DFT results

[r²SCAN] KAgCeF6 [P-3, trigonal]: mh* (ab plane) = 49 m0
[r2SCAN+rVV10] C15H14F2N2O [P21212, orthorhombic]: 2p orbital population per N atom (occupied states) = 3.8, occupied N 2p band center relative to the valence band maximum = -4.82 eV, 2p orbital population per F atom (occupied states) = 5.3, occupied F 2p band center relative to the valence band maximum = -5.77 eV
[r²SCAN] Y2Ru2Zn2C [C2/m, monoclinic]: cell volume per atom = 17.3 A^3/atom
[r²SCAN] Y3NiIn3Sn2 [P-62m]: 5p orbital population per In atom (occupied states) = 2.2, occupied In 5p band centre relative to EF = -3.36 eV, 5s orbital population per Sn atom (occupied states) = 1.3, occupied Sn 5s band centre relative to EF = -7.98 eV, 5p orbital population per Sn atom (occupied states) = 3.0, occupied Sn 5p band centre relative to EF = -2.79 eV
[r²SCAN] ErIrGe2 [Immm, orthorhombic]: intensity reflection coefficient at 450 nm = 43 %, intensity reflection coefficient at 550 nm = 44 %, intensity reflection coefficient at 633 nm = 41 %, intensity reflection coefficient at 650 nm = 41 %
[HSE] FePO4 [Pbca, orthorhombic]: theoretical minimum direct band gap = 4.26 eV
[r²SCAN] Ti2Se3 [Cc]: 3d orbital population per Ti atom (occupied states) = 2.8, occupied Ti 3d band centre relative to EF = -2.74 eV, 4p orbital population per Se atom (occupied states) = 4.6, occupied Se 4p band centre relative to EF = -3.90 eV
[r²SCAN] Rb5NpO6 [C2/m, monoclinic]: C44 = 9.1 GPa, C55 = 23.8 GPa, C66 = 17.1 GPa, C15 = 8.7 GPa, C25 = -2.2 GPa, C35 = 3.2 GPa